crystal	case	method	remark	electromechanical coupling kt² [%]
GaN (wurtzite), Li content 4.17% and P content 4.17% of cation sites	stress-free, one quasi-random Ga44Li2P2N48 cell	DFT (PBEsol)	not checked against measurements	1.4
Al0.75Sc0.25N (wurtzite), Mg content 4.17% and Zr content 4.17% of cation sites	stress-free, one quasi-random Al32Sc12Zr2Mg2N48 cell	r²SCAN+rVV10	this method missed its lab check	18.6
wurtzite GaN	(0001) film at +3% biaxial strain	DFT-LDA	not checked against measurements	3.8
AlN (wurtzite), Sr content 12.5% and Zr content 12.5% of cation sites	stress-free, one quasi-random Al36Sr6Zr6N48 cell	DFT-LDA	the same calculation in r2SCAN+rVV10 missed its lab check	8.2
wurtzite Al0.75Sc0.25N with Zr on 18.8% of the cation sites and compensating vacancies on 6.25% of the cation sites	stress-free, one quasi-random Al24Sc12Zr9N48 cell	HSE06 hybrid DFT	the same calculation in r2SCAN+rVV10 missed its lab check	24.1
GaN (wurtzite), Ca content 4.17% and Hf content 4.17% of cation sites	stress-free, one quasi-random Ga44Ca2Hf2N48 cell	DFT (PBEsol)	not checked against measurements	2.6
yttrium-doped wurtzite AlN (16.7% of cation sites)	(0001) film at -1% biaxial strain, one quasi-random Al40Y8N48 cell	DFT (PBEsol)	the same calculation in r2SCAN+rVV10 missed its lab check	8.7
yttrium-doped wurtzite Al0.75Sc0.25N (8.33% of cation sites)	(0001) film at -1% biaxial strain, one quasi-random Al32Sc12Y4N48 cell	DFT (PBEsol)	the same calculation in r2SCAN+rVV10 missed its lab check	16.0
In-doped wurtzite AlN with In on 16.7% of cation sites, filling adjacent (0001) planes one after another	stress-free, Al40In8N48 cell	r²SCAN+rVV10	this method missed its lab check	5.1
wurtzite AlN with La on 33.3% of the cation sites	(0001) film at 0% biaxial strain, one quasi-random Al32La16N48 cell	r²SCAN+rVV10	this method missed its lab check	3.4
wurtzite polymorph of AlN	(0001) film at 0% biaxial strain	DFT (PBEsol)	the same calculation in r2SCAN+rVV10 missed its lab check	7.6
AlN (wurtzite), Ga content 4.17% and Lu content 4.17% of cation sites	stress-free, one quasi-random Al44Ga2Lu2N48 cell	DFT (PBEsol)	the same calculation in r2SCAN+rVV10 missed its lab check	7.9
AlN (wurtzite), Mg content 25% and Ti content 25% of cation sites	stress-free, one quasi-random Al24Mg12Ti12N48 cell	r2SCAN meta-GGA	the same calculation in r2SCAN+rVV10 missed its lab check	14.3
wurtzite AlN with Be on 25% of the cation sites and Ge on 25% of the cation sites	stress-free, one quasi-random Al24Be12Ge12N48 cell	r2SCAN meta-GGA	the same calculation in r2SCAN+rVV10 missed its lab check	2.1
beryllium-doped wurtzite Zn0.67Mg0.33O (16.7% of cation sites)	stress-free, one quasi-random Zn24Mg16Be8O48 cell	HSE06 hybrid DFT	not checked against measurements	9.4
AlN (wurtzite), Zn content 16.7% and Si content 16.7% of cation sites	(0001) film at 0% biaxial strain, one quasi-random Al32Zn8Si8N48 cell	r²SCAN+rVV10	this method missed its lab check	4.1